According to HSE, Au on C's site in C (Fd-3m) (charge -2, spin 1/2, about Cs symmetry, nucleus: C with 4 C at 1.49 to 1.57 Å, 1.49 Å from the atom with the most spin, mean of 2 alike) has a principal ¹³C hyperfine value (smallest in size) of -17.6 MHz, a principal ¹³C hyperfine value (middle in size) of -17.9 MHz, a principal ¹³C hyperfine value (largest in size) of -19.1 MHz and a core-polarization part of the isotropic ¹³C hyperfine coupling of 2.24 MHz.